Within HISS, V_N defect in the interface region of Si3N4 on Si(001) (2.3 Å into a-Si3N4 from interface 2, 3 Si neighbors, E_F = E_VBM(Si), N2 molecule reference) (remark: one site in one model; probably a metastable form; not checked against measurements) is found to have a formation energy (q = 0) of 4.39 eV.